Simulation summary

Within r2SCAN molecular dynamics, the recoil ejection of OH from the surface of hydroxylated monoclinic-ZrO2(001) slab with 7.5 nm⁻² bridging OH (kick along the outward normal to the group OH as a whole, which has 2 O-Zr bonds to the surface and whose O lies 0.48 Å below the highest atom, 1.07 nm² cell at 0 K, one trajectory after a recoil of 7.275 eV) is found to have a Δz of OH at 62.1 fs of 3.52 Å.